First-principles data

Pd4NiCuSn2 (space group Pmmm), neutral palladium on the tin site, 32-atom cell, chemical potentials of the pure elements; LDA (remark: doubtful: it includes the strain energy of another functional's geometry); ΔE_f 1.3 eV